First-principles data

Compound, Space group, System, Method, Remark, Result
monoclinic ZrO2, P21/c, Ca on Zr's site next to Ti on Zr's site, r2SCAN, -, (2-/3-) CTL above the VBM 3.89 eV
Cd2SeS, P3m1, "Cd vacancy, site 1b at 1/3 2/3 0.48", r2SCAN+rVV10 with HSE06 band edges, further charges may be stable, (-/2-) CTL above the VBM 1.04 eV; (-/2-) CTL below the CBM 0.70 eV